DFT results

compound  symmetry  case  functional  remark  result
In-Zn-O in the amorphous phase (In:Zn at. ratio 1:2)  -  O atom (neighbours Zn at 1.91 Å (which has 4 O), In at 2.09 Å (5 O), In at 2.21 Å (5 O), In at 2.46 Å (5 O); 2.91 Å from the defect) at an O vacancy holding one H (charge +1; as H on metal; the missing O was bonded to 3 In and 2 Zn; nearest metals Zn at 1.9 Å, In at 2.1 Å, In at 2.5 Å, In at 2.7 Å and Zn at 2.7 Å)  LAK ΔSCF on r2SCAN geometries  not checked against measurements; a learned potential made the glass; without the cell's charged background, about 0.2 eV higher per unit of positive charge  core-level O 1s binding-energy shift (relative to its element's mean in the defect-free film) 0.11 eV
bare β-Ga2O3(010)  -  Si atom (in H8NSi3; bonded to 3 H and N; Si-N 1.78 Å) of reacted trisilylamine (split into H8NSi3 (on Ga and O) and H (on Ga)), coverage 0.73 per nm²  r2SCAN ΔSCF on r2SCAN+rVV10 geometries  not checked against measurements; the surface is metastable, as it has a lower form; other products may be lower  core-level Si 2p3/2 binding-energy shift (relative to Si bonded to 3 H and N in gaseous SiH3(NSi2H6)) 0.77 eV; initial-state part of the Si 2p3/2 shift (relative to Si bonded to 3 H and N in gaseous SiH3(NSi2H6)) 2.14 eV; final-state (screening) part of the Si 2p3/2 shift (relative to Si bonded to 3 H and N in gaseous SiH3(NSi2H6)) -1.37 eV
fluorinated bixbyite Y2O3(111), with 3.1 bridging F per nm², after adsorbing 1.0 HF per nm²  -  removal of one surface atom as YF3(g), 1.94 nm² cell  HSE06//r2SCAN+rVV10  not checked against measurements; an upper bound  removal energy (at the easiest site found, with any ligands taken from the surface) 7.30 eV
reaction Zr(CH3O)(MeCp)2(CH3)(g) + 3 SiH2I2(g) → ZrSi2(s) + MeCpH(g) + cyclo[C(CH2)CHCHCHCH](g) + SiI4(g) + 1/2 C2H4(g) + HCHO(g) + 3 H2(g) + 2 HI(g)  -  MeCpH: 1-methylcyclopentadiene  r2SCAN+rVV10//rev-vdW-DF2  this method missed its lab check, putting depositions too far uphill  electronic reaction energy 6.41 eV; reaction free energy with each gas at 1 bar (200 °C) 2.60 eV; reaction free energy with each gas at 1 bar (300 °C) 1.92 eV; reaction free energy with each gas at 1 bar (400 °C) 1.24 eV
HfSi2  Cmcm  free-standing 1.89 nm thick (110) film, 32 atomic layers, both faces Si-terminated and cut 0.38 Å above the next Si layer  PBEsol on rescaled r2SCAN geometries  -  density of states at the Fermi level 0.273 states/(eV atom)
the aqueous cleavage of the Si-N bond of Si(NH2)3-NHSiF3 (a cluster model of silicon nitride) by HF with H3O⁺  -  3 further explicit waters, etchant at 1 mol/L, its parts already together, associative path  LC-ωPBE-D3(BJ)/SMD//B3LYP-D4  this method missed its lab check; no saddle was found, so a constrained structure stands in for it  Gibbs energy of the first transition state relative to the separated reactants (Si-F forms and 2 H transfers, 25 °C) -16.7 kJ/mol
Al(N(CH3)2)3 adsorbed on Al-terminated θ-CuAl2(001) precovered with 6.6 I per nm²  -  1.83 nm² cell  rev-vdW-DF2  -  longest Al-N bond length within the adsorbate 1.80 Å; C-N bond length within the adsorbate 1.45 Å
a single Au adatom on TiN(111), with a full layer of F in the places of the next N  -  unreacted with the surface  RPBE  the same calculation in r2SCAN+rVV10 missed its lab check; the intact adatom is only metastable; an idealized termination  binding energy against the free atom (positive if bound) 0.06 eV